(01-15)-oriented rhombohedral La4Ba3O9 surface (R3) by r2SCAN meta-GGA => surface energy γ 0.8 J m-2
(011)-oriented triclinic Ag3Mo3O13As surface (P-1) by r2SCAN meta-GGA => surface energy γ 0.4 J m-2
(111)-oriented cubic MgSm2Se4 surface (Fd-3m) by r2SCAN meta-GGA => surface energy γ 0.7 J m-2
(001)-oriented orthorhombic GaTi2Si3 surface (Amm2) by r2SCAN meta-GGA => surface energy γ 1.9 J m-2
KAgSn3 (I4mm), (103) surface by r2SCAN meta-GGA => surface energy γ 0.5 J m-2
Er3Pd8Sb4 (Fm-3m), (331) surface by r2SCAN meta-GGA => surface energy γ 1.2 J m-2
BaPd3Au2 (P6/mmm), (21-31) surface by r2SCAN meta-GGA => surface energy γ 1.1 J m-2
(10-2)-oriented monoclinic Bi3LaTe6 surface (P21/m) by r2SCAN+rVV10 (remark: perhaps lowered by a distortion) => surface energy γ 0.4 J m-2
(11-1)-oriented monoclinic HfAgRbTe3 surface (P21/m) by r2SCAN meta-GGA => surface energy γ 0.3 J m-2
(01-13)-oriented trigonal GaCu2Sc3 surface (P-3m1) by r2SCAN meta-GGA => surface energy γ 1.4 J m-2
(001)-oriented orthorhombic BaBiO4B surface (Pnma) by r2SCAN+rVV10 => surface energy γ 0.6 J m-2
(221)-oriented tetragonal CoFe3 surface (P4/mmm) by r2SCAN meta-GGA => surface energy γ 2.8 J m-2
(11-21)-oriented hexagonal CaNaP surface (P-62m) by r2SCAN meta-GGA (remark: may be polar) => surface energy γ 0.7 J m-2
(11-22)-oriented trigonal CdSb2 surface (P-3m1) by r2SCAN+D4 => surface energy γ 0.3 J m-2
(041)-oriented orthorhombic InCa2N surface (Cmcm) by r2SCAN meta-GGA => surface energy γ 0.8 J m-2
(310)-oriented A15 V3Ge surface (Pm-3n) by r2SCAN meta-GGA => surface energy γ 2.4 J m-2